Rb2TeAt6 (I4/m) by r2SCAN meta-GGA → computed bandgap energy 1.29 eV
double perovskite Sr2FeMoO6 (I4/m) by PBEsol+DMFT → largest long-lived d-shell local moment in the paramagnetic state 4.693 μB, largest instantaneous d-shell magnetic moment 4.724 μB
Hf2ZrSnS8 (Pm), 2D sheet, number of layers: 1 by HSE03 → computed bandgap energy 1.54 eV
KScTi2O6(001) surface (C2/c), 11.7 Å thin film by DFT (PBEsol) → surface energy 0.72 J/m2
Na2SrO2 (P-3m1) by rev-vdW-DF2 → computed bandgap energy 2.79 eV
Sr2HgAsSb(110) surface (Cmc21), 8.8 Å thin film by BEEF-vdW → computed minimum vertical band gap 0.540 eV
Zn7S4Se3 (Cm), neutral native sulfur interstitial (S_i), supercell size: 28 atoms, reference: pure elements by r2SCAN meta-GGA → formation enthalpy 2.11 eV
CoCu2Al(010) surface (C2/m), 6.7 Å thin film by HSE06 hybrid DFT → computed bandgap energy 0.00 eV
Ga4AsSb3 (Cm), neutral vacant gallium site (VGa) (site 3 of 6), supercell size: 32 atoms, reference: pure elements by DFT-LDA (remark: doubtful: it includes the strain energy of another functional's geometry) → formation enthalpy 2.26 eV
Ag5Cu (Amm2) by r2SCAN+SOC (remark: doubtful: it includes the strain energy of another functional's geometry) → ΔE_f 0.07 eV/atom
HfPd5In4(101) surface (P4/mmm), 9.7 Å thin film by HSE06 hybrid DFT → DOS within ~0.2 eV of E_F 0.409 states/eV per atom
In5AsSb4 (Imm2) by r2SCAN meta-GGA → computed bandgap energy 0.00 eV
Au4AgCu2 (Pbam), neutral silver antisite on the copper site (AgCu), supercell size: 28 atoms, reference: pure elements by MACE-MPA-0 (machine-learned potential) → formation enthalpy 0.20 eV
Ti5Pd3(110) surface (P4/mmm), 6.1 Å thin film by HSE06 hybrid DFT → DOS within ~0.2 eV of E_F 0.631 states/eV per atom
CaPtCuGa2(100) surface (P4/nmm), 8.5 Å thin film by r2SCAN+SOC → work function φ 4.00 eV
Sn2SSe2Te (C2/m), neutral vacant selenium site (VSe), supercell size: 24 atoms, reference: pure elements by vdW-DF2 → formation enthalpy 0.31 eV
Ta2SnSe4 (Imm2) by DFT (PBEsol) → DOS within ~0.2 eV of E_F 0.316 states/eV per atom, Voigt–Reuss–Hill shear modulus 34.38 GPa, isotropic Young's modulus in the Voigt–Reuss–Hill (VRH) scheme 85.62 GPa, VRH Poisson's ratio 0.245, longitudinal wave speed c_L in a polycrystal 3.509 km/s, transverse elastic wave velocity in the polycrystal 2.039 km/s
TiW2AlC2 (P63/mmc) by DFT (PBEsol) → DOS within ~0.4 eV of E_F 0.418 states/eV per atom
Hg3Zn12S3As2Se10 (Cm), close pair by HSE06 hybrid DFT (remark: doubtful: the run may have ended in a false, metastable or unconverged electronic or spin state) → computed largest energy gap near the Fermi level 0.653 eV
Ta3NbRu4 (P4/mmm) by OFR2 → DOS within ~0.4 eV of E_F 0.816 states/eV per atom
Nb4V2C3, (10-10) surface slab, approximately 9 Å in thickness, {11-20}-oriented in the parent hexagonal frame, tungsten in place of the outermost niobium by DFT (PBEsol) → work function φ 3.94 eV
Y10Ga3Bi3 (P-62m), neutral argon at an interstitial site (Ar_i), supercell size: 32 atoms, reference: pure elements by HSE06 hybrid DFT (remark: doubtful: it includes the strain energy of another functional's geometry) → formation enthalpy 2.84 eV
Zr8Ni3Au (C222), copper atom occupying a nickel lattice site (CuNi) (site 1 of 3), sublattice concentration 1/9 by DFT (PBEsol) → DOS within ~0.4 eV of E_F 1.160 states/eV per atom
Sn2S3Te, sheet by TM (remark: doubtful) → ionization energy 5.69 eV